L10 CrPt
functional: DFT (r2SCAN)
unscreened plasma energy of the conduction electrons: 4.87 eV
minimum Drude plasma frequency over polarization directions: 4.80 eV
lowest-energy plasmon: 11.41 eV
solar energy absorption of an opaque layer: 40 %
fraction of daylight transmitted by a 10-nm-thick film: 13 %
hyperbolic spectral bandwidth Δ(ħω): 0.00 eV

Ba3(PO4)2 (P21/c)
functional: DFT (r2SCAN)
hole effective mass along a direction 24° from [101]: 6.1 m_e
hole effective mass along the b axis: 7.4 m_e
hole effective mass along a direction 13° from [10−1]: 16 m_e

VCoSi (Pnma, #62)
functional: DFT (r2SCAN)
K/μ: 1.59
longitudinal sound velocity: 7.46 km s⁻¹
S-wave velocity VS: 4.36 km s⁻¹
mean sound speed: 4.84 km s⁻¹
θD: 630 K
minimum lattice thermal conductivity κ_min: 1.7 W/m-K

BaPdZn11 (C2/m)
functional: DFT (r2SCAN)
computed electronic band gap: 0.00 eV

Fe3Ta2S8 (Pbam, #55)
functional: DFT (r2SCAN)
cell volume per atom: 19.3 Å³ per atom

Ra3TiS5 (I4/mcm, #140)
functional: r2SCAN+rVV10
mean net atomic charge of Ra from Bader analysis: 1.53 e
mean net atomic charge of Ti from Bader analysis: 1.77 e
mean net atomic charge of S from Bader analysis: -1.27 e

CsGaCl3 (P-1, #2)
functional: r2SCAN+rVV10
absolute value of eQV_zz/h at the gallium nucleus: 40.6 MHz
max. NQR freq. (Ga): 20.6 MHz

MnInCrO4 (Imma, #74)
functional: r2SCAN+U shifted to the HSE06 gap
direct absorption onset at α = 1 μm⁻¹: 3.69 eV
computed absorption onset relative to the band gap: 0.27 eV
direct absorption onset at α = 10 μm⁻¹: 4.27 eV
coefficient of direct absorption for 589 nm light: 0.00 per μm
ideal PCE at 0.5 μm absorber thickness (direct transitions only): 0.7 %

PdAu6Al2 (C2/m, #12)
functional: DFT (r2SCAN)
cell volume per atom: 16.8 Å³ per atom

La10US16 (P-4, #81)
functional: DFT (r2SCAN)
U-projected spin moment magnitude from a calculation with spin-orbit coupling: 2.49 Bohr magnetons
net spin moment with SOC: 3.02 μB per formula unit

RbNa3SnO4 (I41/a, #88)
functional: r2SCAN shifted to the HSE06 gap
direct absorption onset at α = 1 μm⁻¹: 4.01 eV
computed absorption onset relative to the band gap: 0.02 eV
direct absorption onset at α = 10 μm⁻¹: 4.45 eV
coefficient of direct absorption for 589 nm light: 0.00 per μm
ideal PCE at 0.5 μm absorber thickness (direct transitions only): 0.0 %

Y4GePSe2 (P2/m, #10)
functional: DFT (r2SCAN)
46 component of the elastic stiffness tensor in Voigt notation: 17.4 GPa

CsCrF3 (I4/mcm, #140)
functional: r2SCAN+U
electron eff. mass (ab plane): 7.3 m_e
me*[001]: 1.1 m_e

Cs2LiCdF6 (Fm-3m)
functional: DFT (r2SCAN)
cell volume per atom: 16.4 Å³ per atom

C16H6O8Pb2 (C2/m)
functional: r2SCAN+rVV10
44 component of the elastic stiffness tensor in Voigt notation: 14.0 GPa
55 component of the elastic stiffness tensor in Voigt notation: 15.4 GPa
66 component of the elastic stiffness tensor in Voigt notation: 7.3 GPa
15 component of the elastic stiffness tensor in Voigt notation: -1.3 GPa
25 component of the elastic stiffness tensor in Voigt notation: -1.4 GPa
35 component of the elastic stiffness tensor in Voigt notation: 27.0 GPa

LaSe2 (P21/c, #14)
functional: r2SCAN+rVV10
zz component of the La electric-field-gradient tensor in its principal axis system: -5.05 ×10²¹ V/m²
asymmetry parameter of the electric field gradient at La: 0.65
absolute value of eQV_zz/h at the lanthanum nucleus: 25.2 MHz
max. NQR freq. (La): 5.15 MHz

Zr2AuO (Cmcm, #63)
functional: DFT (r2SCAN)
imaginary part of the interband dielectric function at 3 eV: 12
imaginary part of the interband dielectric function at 5 eV: 7.0

Ca2IrPdP2 (Pmc21, #26)
functional: DFT (r2SCAN)
mean Bader atomic volume of calcium: 13.3 Å3
mean Bader atomic volume of iridium: 24.9 Å3
mean Bader atomic volume of palladium: 22.8 Å3
mean Bader atomic volume of phosphorus: 21.6 Å3

ZnMn2GaO6 (P1, #1)
functional: r2SCAN+U
Mn–O nearest-neighbor distance: 1.88 Å
Ga–O nearest-neighbor distance: 1.90 Å
Zn–O nearest-neighbor distance: 1.96 Å

SrPd2In2 (I4/mmm, #139)
functional: DFT (r2SCAN)
reflectivity (450 nm): 46 %
reflectivity (550 nm): 69 %
reflectivity (633 nm): 77 %
reflectivity (650 nm): 77 %

Ca6Mg5Sn (Cmmm, #65)
functional: DFT (r2SCAN)
L* value: 82
redness (a*): 0.00
b*: 4
chroma (C*ab): 4

Nd2HfS5 (Pnma, #62)
functional: DFT (r2SCAN)
electron effective mass m*: 0.63 m_e

GaAl2VO6 (R3)
functional: r2SCAN+U shifted to the HSE06 gap
direct absorption onset at α = 1 μm⁻¹: 3.42 eV
computed absorption onset relative to the band gap: 0.09 eV
direct absorption onset at α = 10 μm⁻¹: 5.66 eV
coefficient of direct absorption for 589 nm light: 0.00 per μm
ideal PCE at 0.5 μm absorber thickness (direct transitions only): 0.9 %

K3TlF6 (P21/c, #14)
functional: DFT (r2SCAN)
computed Eg (direct): 4.61 eV
computed fundamental gap including spin–orbit effects: 4.49 eV

Ba3Ga(BO3)3 (R-3, #148)
functional: DFT (r2SCAN)
computed Eg (direct): 4.91 eV

W2CrAl (Immm)
functional: DFT (r2SCAN)
imaginary part of the interband dielectric function at 0.5 eV: 36
imaginary part of the interband dielectric function at 0.75 eV: 31
imaginary part of the interband dielectric function at 1 eV: 29
imaginary part of the interband dielectric function at 1.25 eV: 30
imaginary part of the interband dielectric function at 1.5 eV: 31
imaginary part of the interband dielectric function at 2 eV: 31

Ba2EuNbO6 (C2/c)
functional: DFT (r2SCAN)
rigidity modulus: 47.4 GPa
E-modulus: 127 GPa
Poisson ratio (ν): 0.34
theoretical density: 6.61 g/cm^3
bulk modulus: 136 GPa
universal anisotropy index A^U: 0.87
experiment: Ba2EuNbO6 (Fm-3m): density 6.75 g/cm³

SrZrPt2Zn2 (P-3m1, #164)
functional: DFT (r2SCAN)
absorption cross section per particle volume (C_abs/V) for a small sphere immersed in water, 400 to 700 nm: 20 μm²/μm³
absorption cross section per particle volume (C_abs/V) for a small sphere immersed in water, 700 to 1350 nm: 4.6 μm²/μm³

NiCu (P-3m1)
functional: DFT (r2SCAN)
imaginary part of the interband dielectric function at 0.5 eV: 107
imaginary part of the interband dielectric function at 0.75 eV: 64
imaginary part of the interband dielectric function at 1 eV: 38
imaginary part of the interband dielectric function at 1.25 eV: 31
imaginary part of the interband dielectric function at 1.5 eV: 24
imaginary part of the interband dielectric function at 2 eV: 20

Rb2LiTlTe2 (Ibam, #72)
functional: r2SCAN+rVV10
zz component of the Rb electric-field-gradient tensor in its principal axis system: 1.78 ×10²¹ V/m²
asymmetry parameter of the electric field gradient at Rb: 0.14
absolute value of eQV_zz/h at the rubidium nucleus: 5.74 MHz
max. NQR freq. (Rb): 2.88 MHz
zz component of the Li electric-field-gradient tensor in its principal axis system: 0.035 ×10²¹ V/m²
asymmetry parameter of the electric field gradient at Li: 0.47

BaInTaO5 (C2/c, #15)
functional: DFT (r2SCAN)
remark: elastically unstable
theoretical density: 6.80 g/cm^3

CuTiSn2S5 (Cmc21, #36)
functional: r2SCAN+rVV10
resistivity × MFP, worst axis: 285 ×10⁻¹⁶ Ω m²